First-principles data

When an O atom (neighbours Ga at 1.94 Å (which has 6 O), In at 2.19 Å (5 O), In at 2.22 Å (6 O), In at 2.27 Å (6 O); 2.46 Å from the defect) at interstitial H (charge -1; as H on metal; nearest metals In at 1.7 Å, In at 2.3 Å, Ga at 3.0 Å, In at 3.1 Å and Ga at 3.1 Å) in a-InGaO (In:Ga = 1:2) is calculated with r²SCAN ΔSCF (remark: not checked against measurements; a learned potential made the glass; usually not the lowest form at this charge; without the cell's charged background, about 0.2 eV higher per unit of positive charge), the oxygen 1s core-level binding energy minus its mean value in the film without defects is -0.87 eV. When the pair of off-center substitutional Cl atoms on Ru sites in Ru (P6$_{3}$/mmc) (96-site supercell) is calculated with RPBE on rescaled r²SCAN geometries (remark: not checked against measurements; may include binding to the vacancy beside Cl; the two sharing one site, which wasn't tried, may be lower; only an order of magnitude, with no vibrational entropy), the base-10 logarithm of the mass-action constant for pair formation at 100 °C (dilute solution, concentrations per host atom) is 14.5 and the base-10 logarithm of the mass-action constant for pair formation at 400 °C (dilute solution, concentrations per host atom) is 8.2. When the third transition state of the Si-O cleavage reaction in the aqueous etching of SiO<sub>2</sub> by NH<sub>3</sub> (modeled with the Si(OSiH<sub>3</sub>)<sub>3</sub>-OH cluster) (3 further explicit waters, etchant at 1 mol/L, associative path; at this point: H transfer) is calculated with ωB97M-V/SMD//B3LYP-D4, the bond order (Wiberg) of the Si–O linkage to the departing fragment is 0.56, the IAO net charge q(Si) of the central atom is 1.82 e and the intrinsic atomic orbital (IAO) charge of the departing oxygen is -0.77 e. When Al(CH<sub>3</sub>)<sub>2</sub>Cl<sub>2</sub>_ads + Cu_ads → Al(CH<sub>3</sub>)Cl<sub>2</sub>_ads + Cu(CH<sub>3</sub>)_ads on the θ-CuAl<sub>2</sub>(101) surface terminated by both Al and Cu is calculated with r²SCAN+rVV10//rev-vdW-DF2 (remark: the same calculation in rev-vdW-DF2 missed its lab check; a lower path, on which other bonds change too, may exist), the reaction barrier referenced to the separately adsorbed reactants is 1.30 eV. We ran rev-vdW-DF2 on the band of the bend of OH bonded to Si (mixed with the motion of the slab's own bonds; 2 modes per cell) at the reacting site after the step O-MoCl4* + BEt3 → O-MoEtCl3* + BEt2Cl (earlier: MoCl5 binds at O-H and loses Cl as HCl) on α-cristobalite SiO<sub>2</sub>(101) slab bearing 4.9 single silanols (≡Si-OH) per square nanometer of surface (1.6 nm² cell) (remark: not checked against measurements; the product may have lower forms; less sure, as it couples to atoms that were held) and found that its IR band intensity per simulation cell (electric field along the surface normal) is 45 km/mol. We ran ωB97X-D3(BJ) on the reactant-side complex (gas-phase ligand exchange, In(CH<sub>3</sub>)Cl<sub>2</sub> + Al(CH<sub>3</sub>)<sub>3</sub> → In(CH<sub>3</sub>)<sub>2</sub>Cl + Al(CH<sub>3</sub>)<sub>2</sub>Cl) (singlet) and found that its Al–Cl distance (bond formed in the reaction) is 4.21 Å and its Mayer bond index of the Al-Cl bond that the reaction creates is 0.00. When (CH3)3CNH2 adsorbed on Mo(110) precovered with 5.3 Br per nm² (1.12 nm² cell) is calculated with r²SCAN+rVV10//rev-vdW-DF2 (remark: the same calculation in rev-vdW-DF2 missed its lab check on clean surfaces; the layer rearranges into a higher form than its reference, and a lower one may exist), the E<sub>ad</sub> (negative = bound) is -1.10 eV and the ΔE<sub>ads</sub> relative to the clean surface (positive = weaker adsorption) is 0.39 eV. We ran DD-PBE0 on HSE06 geometries on La on Hf's site next to N on O's site in monoclinic HfO2 (P21/c) (charge -1, spin 1/2, on the O site with 4 Hf at a mean 2.20 Å, about C1 symmetry, nucleus: O with 3 Hf at 2.05 to 2.15 Å, 2.79 Å from the atom with the most spin) (remark: this charge is never the stable one) and found that its isotropic hyperfine interaction with the oxygen-17 nucleus is -8.43 MHz, its electron–nuclear dipolar coupling constant T for ¹⁷O (A∥ = A<sub>iso</sub> + 2T) is -5.67 MHz, its ¹⁷O quadrupole coupling constant is -0.67 MHz and its ∫(ρ↑ − ρ↓) dV over the atom's Voronoi cell is 0.033 electrons. When Re on Hf's site in HfZrO4 (P-1) (an ordered alloy) is calculated with DD-RSH-CAM, the max. stable charge state q is 3 e and the lowest stable charge state is -3 e. We ran LAK on r²SCAN geometries on an In atom (bonded to 5 O at 2.09 to 2.28 Å) in a-InGaO (In:Ga = 3:1) (defect-free, quenched sample 7) (remark: such values missed their lab check, which had only other elements; a learned potential made the glass) and found that its ¹¹⁵In NMR quadrupolar coupling parameter C_Q is -203 MHz. We ran r²SCAN on an O atom (neighbours Ga at 1.99 Å (which has 4 O), Zn at 2.09 Å (4 O), In at 2.17 Å (5 O), Ga at 2.24 Å (6 O), In at 2.58 Å (5 O); 2.97 Å from the defect) at an O vacancy holding one H (charge 0; as H on metal; the missing O was bonded to 1 In, 1 Ga and 1 Zn; nearest metals In at 1.9 Å, Ga at 1.9 Å, Zn at 2.3 Å, Ga at 3.5 Å and Ga at 3.7 Å) in amorphous InGaZnO_x (In/Ga/Zn molar ratio 1/4/1) (remark: not checked against measurements; a learned potential made the glass; it may ionize in a larger cell; this form is never the stable one in HSE06) and found that its isotropic hyperfine interaction constant of the ¹⁷O nucleus is -135 MHz, its principal value of A(¹⁷O) with the smallest magnitude is -124 MHz, its intermediate-magnitude principal value of the ¹⁷O hyperfine tensor is -126 MHz and its ¹⁷O hyperfine coupling A<sub>zz</sub> (largest-magnitude principal value) is -156 MHz. When the reaction MoH2Cp2* + H* → MoHCp2* + H2* on Si-terminated tetragonal MoSi2(112) precovered with 7.3 H per nm² (1.65 nm² cell) is calculated with harmonic transition-state theory on optB88-vdW//rev-vdW-DF2 (remark: the same calculation in rev-vdW-DF2 missed its lab check on clean surfaces' barriers; the surface itself rearranges; may be too fast, as any rise to the separated fragments isn't counted), the log₁₀(k<sub>1</sub>/s⁻¹), forward step, per site with θ = 1 for each adsorbed reactant, T = 200 °C is 2.0, the log₁₀(k<sub>1</sub>/s⁻¹), forward step, per site with θ = 1 for each adsorbed reactant, T = 300 °C is 3.9 and the log₁₀(k<sub>1</sub>/s⁻¹), forward step, per site with θ = 1 for each adsorbed reactant, T = 400 °C is 5.2. When the Co_6 cluster supported on bare rutile TiO<sub>2</sub>(110) (unreacted with the surface) is calculated with GGA-PBEsol (remark: the same calculation in r2SCAN+rVV10 missed its lab check; depends on the slab's thickness), the relative energy of the upright or heaped isomer with respect to the flat-lying isomer is -0.68 eV. We ran HSEsol on the Zr<sub>Al</sub>–Mg<sub>Al</sub> center in w-aluminum nitride (in its lowest form at each charge) (remark: its two charges lie on unlike sites or axes; not checked against measurements) and found that its ε(0/1+) − E<sub>v</sub> is 0.18 eV, its shift per unit pressure of the (+1/0) defect level measured from the valence band edge, E<sub>T</sub> − E<sub>V</sub> is -6 meV/GPa and its ∂(E<sub>CBM</sub> − ε(+1/0))/∂P is 49 meV/GPa. We ran r²SCAN on vacancy-compensated Sc-doped Pca2₁ Hf<sub>0.75</sub>Zr<sub>0.25</sub>O<sub>2</sub>, Sc on 12.5% of cation sites and vacancies on 3.12% of O sites (stress-free, one quasi-random Hf21Zr7Sc4O62 cell, single domain, axis 1 the long one and 3 along the polarization as counted from fluorite) (remark: not checked against measurements) and found that its elastic modulus C44 is 72 GPa, its elastic modulus C55 is 58 GPa and its elastic modulus C66 is 93 GPa. When an O atom (bonded to C and Al, and to Ga of the surface) of intact adsorbed AlMe2(OiPr) on clean GaN(10-10) (coverage 1.01 per nm²) is calculated with HSE06 ΔSCF on r²SCAN+rVV10 geometries (remark: not checked against measurements; at best metastable, as a reacted form is lower), the BE(O 1s) − BE(O 1s of O bonded to C and Al in AlMe2(OiPr) gas) is -0.08 eV. We ran r²SCAN on an O atom (bonded to 1 In and 2 Ga; to 2 In and 2 Ga without the defect; 1.54 Å from the defect) at an O vacancy (charge +2; the missing O was bonded to 1 In and 2 Ga; nearest metals Ga at 1.9 Å, Ga at 2.1 Å, In at 2.1 Å, In at 3.3 Å and Ga at 3.5 Å) in amorphous InGaZnO_x (In/Ga/Zn molar ratio 3/2/1) (remark: not checked against measurements; a learned potential made the glass; includes a lasting rearrangement of the glass; without the cell's charged background, about 0.2 eV higher per unit of positive charge; with the core hole its sign may differ) and found that its O 1s XPS binding energy shift (initial-state approximation) referenced to the mean of all O sites in the defect-free film is 1.08 eV and its initial-state O 1s core-level binding energy shift relative to the same atom in the defect-free structure is 0.74 eV. When layered hexagonal (held flat) AlN with Si on 4.17% of the cation sites and C on 4.17% of the anion sites (stress-free, one quasi-random Al46Si2C2N46 cell) is calculated with r²SCAN+rVV10, the mean Bader charge on Al atoms is 2.53 e, the mean Bader charge on Si atoms is 3.09 e, the mean Bader charge on N atoms is -2.52 e and the mean Bader charge on C atoms is -3.13 e. We ran TASK on an O vacancy with added H near the interface of amorphous SiO2 on amorphous InGaZnO4 (model 2) (6.6 Å into the amorphous InGaZnO4 from interface 1) (remark: one site in one model; one charge is only metastable; the glass itself may hold the carrier; the passivant doesn't stay bonded at the defect; the defect moves or rebonds away from this site; an unsure charge correction; its depth differs with its charge; the same calculation in HSE06 missed its lab check) and found that its (+3/+1) charge transition level above the VBM of amorphous InGaZnO<sub>4</sub> is 2.89 eV. We ran r²SCAN on a Ga atom (bonded to 4 O; 1.55 Å from the defect) at an O vacancy (charge +2; the missing O was bonded to 3 Ga; nearest metals Ga at 1.6 Å, Ga at 2.0 Å, Ga at 2.1 Å, Ga at 3.6 Å and Ga at 3.6 Å) in Ga<sub>2</sub>O<sub>3</sub> in the amorphous state (remark: not checked against measurements; a learned potential made the glass; includes a lasting rearrangement of the glass; without the cell's charged background, about 0.2 eV higher per unit of positive charge; with the core hole its sign may differ) and found that its Ga 1s XPS binding energy shift (initial-state approximation) referenced to the mean of all Ga sites in the defect-free film is -0.01 eV and its initial-state Ga 1s core-level binding energy shift relative to the same atom in the defect-free structure is 0.27 eV. When a surface Ga atom (bonded to 4 O, and to N of the adsorbate; 1.0 Å below the adsorbate-free surface's top heavy atom) beside the adsorbed product of the step O-Hf(NMe2)3* + H2O → O-Hf(NMe2)2(OH)* + HNMe2 (earlier: Hf(NMe2)4 binds at O-H and loses NMe2 as HNMe2) on OH-terminated amorphous InGaZnO<sub>4</sub> (6.9 OH nm⁻²) (coverage 0.86 per nm²) is calculated with r²SCAN+rVV10 (remark: one small patch, and a learned potential made the glass; the surface is metastable, as it has a lower form; the product may have lower forms), the shortest Ga–O bond length is 1.86 Å, the largest bond length d(Ga–O) is 2.02 Å and the distance from surface Ga to the bonded N atom of the adsorbate is 1.98 Å. We ran ωB97X-D3(BJ) on the transition state of the gas-phase insertion SiH2I2 + SiHCl → SiH2ISiHClI (singlet path) and found that its magnitude of ν<sub>imag</sub> is 136 cm-1 and its Hirshfeld charge of the first reactant fragment is 0.02 e. When the perovskite modification of BaTiO<sub>3</sub> ((001) film clamped to the lattice of LaNiO3, space group P4mm, pseudocubic axes a ≤ b) is calculated with PBEsol on r²SCAN+rVV10 geometries (remark: not checked against measurements), the mean Born effective charge Z*<sub>aa</sub> of O is -3.16 e, the average Born effective charge of O along the b axis is -3.16 e and the average dynamical effective charge of oxygen in the c direction is -2.38 e. When an O atom (bonded to 4 Zn at 1.91 to 2.01 Å) in amorphous Ga-Zn oxide (Ga:Zn = 1:5) (defect-free, quenched sample 5) is calculated with LAK on r²SCAN geometries (remark: such values missed their lab check; a learned potential made the glass; the sign means little, as η is near 1), the C_Q (e²qQ/h) of ¹⁷O is -1.11 MHz.